First-principles data

β-Al0.25Ga1.75O3/β-Al0.75In0.25GaO3 on β-Ga2O3(−201) was studied in a dielectric-dependent hybrid+SOC (remark: this method failed a lab check: barrier for holes), where its VBO (first layer − the second layer) equals -0.093 eV.

C substituting for As at the Pd(001)/GaAs(001) interface (sheet concentration of 1.56×10¹⁴ atoms/cm²) was studied in hybrid DFT (HSE06) (remark: a coarse k-mesh; an idealized interface; the same calculation in r2SCAN failed its lab check on Si and Ge), where its dopant-induced shift of the electron Schottky barrier equals 0.19 eV.

crystalline Ti3AlN4 on amorphous ZrO2 with 2 O/nm² between them was studied in r2SCAN with HSE06 band edges (remark: a learned potential made the glass; doubtful), where its p-type Schottky barrier equals 3.865 eV.

the beryllium telluride (001)/Pd2As interface was studied in r2SCAN with HSE06 band edges (remark: this method failed its lab check), where its n-type Schottky barrier equals 2.11 eV and its p-type Schottky barrier equals 0.30 eV.

rhombohedral antimony telluride (0001) covered by cubic nickel disilicide (111) was studied in r2SCAN+rVV10, where its shortest nearest-neighbour distance across the interface equals 2.84 Å and its dipole-induced potential shift at the interface equals 0.18 eV.

the cadmium selenide (0001)/zirconium digermanide interface was studied in DFT (r2SCAN), where its interface energy per unit area equals -0.68 J/m2.

Within r2SCAN+rVV10, cubic cadmium oxide (100) covered by orthorhombic bismuth vanadate (010) is found to have a work of separation of 0.78 J/m2, a shortest nearest-neighbour distance across the interface of 2.11 Å and a dipole-induced potential shift at the interface of 1.13 eV.

Within DFT (r2SCAN), crystalline HfZr on amorphous ZrO2 with 7 O/nm² between them (remark: a learned potential made the glass) is found to have a workfunction of the detached gate metal of 3.673 eV and a work of adhesion Wad for rigid separation of 3.012 J/m2.

Within r2SCAN+rVV10, tetragonal Ba4As2O (001) covered by tungsten (100) (Im-3m) is found to have a shortest nearest-neighbour distance across the interface of 2.60 Å and a dipole-induced potential shift at the interface of 1.98 eV.

Within DFT (r2SCAN), the beryllium telluride (001)/Au2Ga interface is found to have an interface energy per unit area of 0.49 J/m2.

Within r2SCAN+rVV10 with HSE06 band edges, trigonal selenium (10-10) contacted by hexagonal ZrNi3 (10-10) (remark: this method failed a lab check: a barrier's change between two metals on one substrate) is found to have an n-type Schottky barrier of 1.15 eV and a p-type Schottky barrier of 0.43 eV.

Within r2SCAN+rVV10 with HSE06 band edges, the trigonal lanthanum oxide (0001)/trigonal CaMg2Bi2 (0001) heterojunction is found to have a VBO (film − the substrate) of -4.10 eV and a CBO (film − the substrate) of 0.60 eV.

Within r2SCAN with HSE06 band edges, the gallium arsenide (110)/Ir2Si interface (remark: this method failed its lab check) is found to have an n-type Schottky barrier of 0.76 eV and a p-type Schottky barrier of 0.47 eV.

monolayer antimony telluride contacted by lead (111) was studied in r2SCAN+rVV10, where its work of adhesion W_adh for rigid separation equals 0.434 J/m2, its sheet-to-surface distance equals 3.219 Å, its work function Φ of the contact equals 3.880 eV and its vacuum level with the sheet relative to that without it equals 0.354 eV.

Na_i at the SiO2/Si0.5Ge0.5(001) heterointerface (sheet concentration of 0.81×10¹⁴ atoms/cm²) was studied in DFT (r2SCAN) (remark: a nearly equal site gives another shift; an idealized interface; this method failed its lab check), where its segregation energy E_seg from the Si0.5Ge0.5 interior equals -2.18 eV.

cubic nickel disilicide (110) covered by cubic lanthanum hafnate (110) was studied in r2SCAN+rVV10 (remark: an idealized interface; this method failed its lab check), where its inverse interfacial capacitance density at fixed ionic positions equals 5.1 m²/F and its additional equivalent oxide thickness (EOT) with clamped ions equals 1.7 Å.